With ωB97X-D3(BJ), we obtain for the initial complex formed between TiI4 and GeH2 in the gas phase en route to the insertion product Ti(GeH2I)I3 (singlet) a Ti–I separation for the bond that undergoes scission in the reaction of 2.65 Å, a MBO of the Ti–I bond that breaks in the reaction of 0.86, a r_Ti–Ge (bond formed during the reaction) of 3.17 Å, a Mayer bond order of the new Ti–Ge bond made by the reaction of 0.30, a r_Ge–I (bond formed during the reaction) of 2.68 Å and a Mayer bond order of the new Ge–I bond made by the reaction of 0.64.